GGA-PBEsol run on cubic ZrPtGe (No. 216) finished: hole effective mass mh* harmonically averaged over directions = 0.392 m₀, shear modulus (VRH average) = 64.68 GPa, Young's modulus E in the Hill approximation = 170.8 GPa, elastic stiffness constant C11 = 223.2 GPa, elastic stiffness constant C12 = 126.3 GPa, elastic stiffness constant C44 = 78.54 GPa
r²SCAN run on orthorhombic ordered AgIn₀.₅Ga₀.₅Se₂ (No. 17), superlattice with a 2 + 2 repeat finished: hole effective mass mh* harmonically averaged over directions = 0.211 m₀
RPBE run on Bi2ScAlO6 (R3), 2 + 2 superlattice (remark: doubtful) finished: hole effective mass mh* harmonically averaged over directions = 2.224 m₀
rev-vdW-DF2 run on trigonal ordered ZnTe₀.₅Se₀.₅ (No. 156) finished: hole effective mass mh* harmonically averaged over directions = 0.189 m₀
AM05 run on orthorhombic AgAuO (No. 67) (remark: doubtful: it relaxed to a cell whose proportions differ from the given one's by over 8%) finished: hole effective mass mh* harmonically averaged over directions = 0.251 m₀
GGA-PBEsol run on monoclinic Ba₂F₂BrCl (No. 11), superlattice with a 2 + 2 repeat finished: hole effective mass mh* harmonically averaged over directions = 1.701 m₀, shear modulus (VRH average) = 19.85 GPa, Young's modulus E in the Hill approximation = 52.00 GPa, ν (Hill average) = 0.310, longitudinal acoustic velocity (polycrystalline average) = 3.776 km/s, shear sound speed (polycrystalline) = 1.983 km/s
GGA-PBEsol run on hexagonal ordered InAl₀.₅Ga₀.₅O₃ (No. 187), superlattice with a 1 + 1 repeat (remark: doubtful) finished: hole effective mass mh* harmonically averaged over directions = 1.803 m₀
GGA-PBEsol run on monoclinic SnMgSiGeN₄ (No. 8), superlattice with a 1 + 1 repeat (remark: doubtful) finished: hole effective mass mh* harmonically averaged over directions = 0.610 m₀
optB88-vdW run on triclinic ordered Si₀.₅Ge₀.₅Te₀.₅S₁.₅ (No. 1), superlattice with a 1 + 1 repeat (remark: doubtful) finished: hole effective mass mh* harmonically averaged over directions = 1.547 m₀
GGA-PBE run on monoclinic SiGeN₂O (No. 8), superlattice with a 1 + 1 repeat (remark: doubtful) finished: hole effective mass mh* harmonically averaged over directions = 2.950 m₀
GGA-PBEsol run on rhombohedral Cs₂CdPbBr₃Cl₃ (No. 160), superlattice with a 1 + 1 repeat finished: hole effective mass mh* harmonically averaged over directions = 0.562 m₀
WC run on tetragonal ordered Mg₀.₅Cd₀.₅O (No. 115) finished: hole effective mass mh* harmonically averaged over directions = 0.574 m₀, shear modulus (VRH average) = 26.17 GPa, Young's modulus E in the Hill approximation = 72.62 GPa, elastic stiffness constant C11 = 158.7 GPa, elastic stiffness constant C12 = 62.01 GPa, elastic stiffness constant C13 = 101.1 GPa
GGA-PBE run on tetragonal ordered Cs₀.₅Rb₀.₅Br (No. 123), superlattice with a 2 + 2 repeat (remark: doubtful) finished: hole effective mass mh* harmonically averaged over directions = 1.536 m₀
r²SCAN run on cubic barium titanium oxide (remark: doubtful) finished: hole effective mass mh* harmonically averaged over directions = 1.191 m₀
GGA-PBEsol run on monoclinic KLaHfTiO₆ (No. 6), superlattice with a 1 + 1 repeat (remark: doubtful) finished: hole effective mass mh* harmonically averaged over directions = 1.401 m₀
GGA-PBEsol run on Al2B2N2AsP (P3m1), 3 + 3 superlattice (remark: doubtful: the gap is so narrow that the bands may be inverted) finished: hole effective mass mh* harmonically averaged over directions = 0.323 m₀
GGA-PBE run on zinc-blende gallium(III) phosphide finished: hole effective mass mh* harmonically averaged over directions = 0.215 m₀ [measured: hole mass 0.5 m_e (298 K)]
GGA-PBE run on LaYBr6 (P-6) (remark: doubtful) finished: hole effective mass mh* harmonically averaged over directions = 0.849 m₀
r²SCAN run on tetragonal MgSc₂O₄ (No. 139) finished: hole effective mass mh* harmonically averaged over directions = 1.080 m₀
GGA-PBEsol run on tetragonal ordered Al₀.₅Ga₀.₅P (No. 115), superlattice with a 2 + 2 repeat finished: hole effective mass mh* harmonically averaged over directions = 0.272 m₀
mBJ run on trigonal AlBNAs (No. 156) finished: hole effective mass mh* harmonically averaged over directions = 0.332 m₀
GFN1-xTB (tight binding) run on trigonal tungsten sulfoselenide (WSeS) (No. 164), superlattice with a 2 + 2 repeat finished: hole effective mass mh* harmonically averaged over directions = 0.727 m₀
vdW-DF run on orthorhombic ordered Cd₀.₂₅Mg₀.₂₅Zn₀.₅Se₀.₅S₀.₅ (No. 35), superlattice with a 1 + 1 repeat finished: hole effective mass mh* harmonically averaged over directions = 0.391 m₀
GGA-PBEsol run on LiGaSeS (P2/c), 2 + 2 superlattice finished: hole effective mass mh* harmonically averaged over directions = 0.542 m₀
r²SCAN run on tetragonal BaPbHfSnO₆ (No. 123), superlattice with a 2 + 2 repeat (remark: doubtful) finished: hole effective mass mh* harmonically averaged over directions = 1.688 m₀
PBE+D3(BJ) run on trigonal ordered Mg₀.₂₅Cd₀.₂₅Zn₀.₅Te (No. 156), superlattice with a 1 + 1 repeat finished: hole effective mass mh* harmonically averaged over directions = 0.267 m₀
rev-vdW-DF2 run on GeZnO2 (P4mm) (remark: doubtful) finished: hole effective mass mh* harmonically averaged over directions = 0.882 m₀
r2SCAN+D3(BJ) run on W4S4Se3Te (Pm) finished: hole effective mass mh* harmonically averaged over directions = 0.794 m₀
GGA-PBEsol run on orthorhombic InAlGaN₃ (No. 25), superlattice with a 1 + 1 repeat finished: hole effective mass mh* harmonically averaged over directions = 0.459 m₀
GGA-PBEsol run on rhombohedral ordered Cd₀.₅Zn₀.₅Te₀.₂₅Se₀.₅S₀.₂₅ (No. 160), superlattice with a 1 + 1 repeat finished: hole effective mass mh* harmonically averaged over directions = 0.169 m₀
PBE+D3 run on orthorhombic ordered Al₀.₅Ga₀.₅As₀.₅P₀.₅ (No. 25), superlattice with a 2 + 2 repeat finished: hole effective mass mh* harmonically averaged over directions = 0.212 m₀
GGA-PBEsol run on tetragonal ordered Zn₀.₅Cd₀.₅Se₀.₅Te₀.₅ (No. 115), superlattice with a 4 + 4 repeat finished: hole effective mass mh* harmonically averaged over directions = 0.161 m₀